formula, symmetry, system, method, remark, result
Mg₃Pt₂Al intermetallic, "Fd3̄m, No. 227", r2SCAN-relaxed structure, HSE06 + Boltzmann transport with a constant relaxation time, the same calculation in r2SCAN missed its lab check on Hall coefficients for a constant mean free path, ordinary weak-field Hall coefficient at 295 K (negative if electron-like) -1.04 ×10⁻¹⁰ m³/C
AlH(CH₃)₂Br* + TiBr₃* → Ti(CH₃)Br₃* + AlH(CH₃)Br* step on the (110) surface of Al₃Ti with Al termination, -, -, r2SCAN+rVV10//rev-vdW-DF2, this method puts whole depositions too far uphill; may include the slab's own magnetism; the program warned about an electronic state, reaction energy (each species adsorbed separately) -0.22 eV
Mo(NH₃)(PF₃)₅ on β-Mo₂N(001) with both Mo and N atoms in the terminating layer, -, -, optB88-vdW//rev-vdW-DF2, the same calculation in rev-vdW-DF2 missed its lab check, "formation energy (against Mo(s), HF(g), PH3(g), NH3(g) and H2(g)) -11.85 eV"
oxygen vacancy (V_O) in amorphous indium gallium zinc oxide with In:Ga:Zn = 2:1:2, -, "mean over sites, Fermi level at the conduction band minimum, against ½O₂", HSE06 (relaxed in HSE06), a learned potential made the glass; not checked against measurements, formation energy (charge +2) 2.90 eV
gaseous FeF, -, -, ωB97M(2)//PBE0-D3(BJ), a ground state's spin is unsure, energy of the broken-symmetry quartet relative to the sextet 22.8 kJ/mol
gas-phase reaction TiCp2Me2 + NH3 → TiCpMe2(NH2) + CpH, -, -, r2SCAN-D4//PBE0-D3(BJ), not checked against measurements; the barrier from the reactants' complex may be much higher, "activation enthalpy at 298 K (one step, from separated reactants) 117.9 kJ/mol"
bare (110)-oriented tungsten surface, -, "C atom (in C6H17N3Si; bonded to 3 H and N; C-N 1.45 Å) of reacted SiH(NMe2)3 (split into C6H18N3Si (on W) and H (on W)), surface coverage 0.88 nm⁻²", r2SCAN+rVV10, other products may be lower, shortest bond length C-H 1.09 Å; longest bond length C-H 1.10 Å; height above the adsorbate-free surface's top heavy atom 3.8 Å
α-cristobalite SiO2(101) with 4.9 single silanols per nm², -, "reaction O-H* + SiMe3(NMe2) → O-SiMe3* + HNMe2 (first ligand exchange), 1.63 nm² cell", ωB97M-V//r2SCAN+rVV10 with a CCSD(T) cluster correction, r2SCAN+rVV10 missed its lab check on barriers, "activation barrier (from the adsorbed state) 0.56 eV; transition-state energy (relative to the separated reactants) -0.42 eV; reverse barrier (from the adsorbed products) 1.35 eV; overall barrier (largest rise from any state to a later one, desorption included) 0.77 eV"
fully strained (unrelaxed in-plane) epitaxial Hf layer on Ta(100), -, -, r2SCAN+rVV10, -, biaxial misfit strain (positive if stretched) (against fcc (100) at the same volume per atom) 4.6 %
cleavage of the Si–O bond by HF in water for the Si(OH)₃-OSiH₃ cluster model of SiO₂, -, "extra explicit waters: 6, etchant: 1 M, mechanism: associative", ωB97M-V/C-PCM//B3LYP-D4, this method missed its lab check, "Gibbs energy of the reactant complex relative to the separated reactants (25 °C) 24.6 kJ/mol; Gibbs energy of the first transition state relative to the separated reactants (Si-F forms, 25 °C) 67.7 kJ/mol; Gibbs energy of the first intermediate relative to the separated reactants (adduct, 25 °C) 45.8 kJ/mol; Gibbs energy of the second transition state relative to the separated reactants (H transfer, 25 °C) 41.5 kJ/mol; Gibbs energy of the second intermediate relative to the separated reactants (adduct, 25 °C) 39.4 kJ/mol; Gibbs energy of the product complex relative to the separated reactants (25 °C) 13.0 kJ/mol"
Heusler ScCu2In, Fm-3m, -, r2SCAN with spin–orbit coupling + Boltzmann transport, the same calculation in r2SCAN missed its lab check, phonon-limited resistivity at 295 K 14.2 μΩ cm; phonon-limited resistivity at 373 K 18.0 μΩ cm; phonon-limited resistivity at 673 K 32.2 μΩ cm
"In-Ga-Zn oxide (amorphous, 1:3:6 metal atomic ratio)", -, "O atom (neighbours Ga at 1.89 Å (which has 3 O), Zn at 1.95 Å (4 O), Zn at 1.98 Å (3 O), Zn at 2.24 Å (5 O); 2.9 Å from the defect) at an O vacancy (charge +1; the missing O was bonded to 2 Ga and 2 Zn; nearest metals Ga at 1.8 Å, Zn at 2.2 Å, Zn at 2.4 Å, Ga at 3.0 Å and Zn at 3.1 Å)", HSE06 on r2SCAN geometries, a learned potential made the glass; it may ionize in a larger cell; this form is never the stable one in HSE06, net s spin on the atom (in its PAW sphere) 0.010 electrons; net p spin on the atom (in its PAW sphere) 0.066 electrons